Na₄CoO₃ in Cc by r2SCAN+rVV10 => B_0 53 GPa
Ba₂MoO₃F₄ in Cc by DFT-r2SCAN => B_0 64 GPa
Sc₆Se₅ in C2/m by DFT-r2SCAN => B_0 78 GPa
Na₂Gd₂Sb₂Se₉ in C2/m by r2SCAN+rVV10 => B_0 34 GPa
UCo₂ in Fd3̄m by DFT-PBEsol => B_0 222 GPa [expt.: bulk modulus = 157.5 GPa]
CuTi₁₆Sn₃O₄₀ in P1 by DFT-r2SCAN => B_0 199 GPa
Hg₃Te₂Se in Imm2 by r2SCAN+rVV10 => B_0 46 GPa
Sr₅Ca₃Si₄ in Pm by DFT-r2SCAN => B_0 35 GPa
VNiB in Pnma by DFT-PBEsol => B_0 283 GPa
ZrNbO₄F in Cc by DFT-r2SCAN => B_0 97 GPa
NaNi2Al9 in P6/mmm by DFT-r2SCAN => B_0 83 GPa
Mg₇PtMo₁₆O₃₂ in P1 by r2SCAN+U => B_0 153 GPa